DFT results

r2SCAN gives Al₄Ca₂Pd₃Pt (#115) a real part of the relative permittivity at 633 nm of -13 and an imaginary permittivity ε″ at 633 nm of 9.1. r2SCAN predicts that BaMg2PtAg (I4mm) has a real part of the relative permittivity at 633 nm of -11 and an imaginary permittivity ε″ at 633 nm of 9.3. r2SCAN predicts that MoRhPt6 (C2/m) has a real part of the relative permittivity at 633 nm of -25 and an imaginary permittivity ε″ at 633 nm of 39. r2SCAN gives PdRh₃Te₆ (#146) a real part of the relative permittivity at 633 nm of 5.4 and an imaginary permittivity ε″ at 633 nm of 20.